Computed values

[GW (G0W0 from PBE)] cinnabar-type mercuric selenide (P3221, trigonal): theoretical VBM–CBM gap = 1.08 eV; vs expt.: HgSe (F-43m): band gap = 0.0 eV (zero-gap material)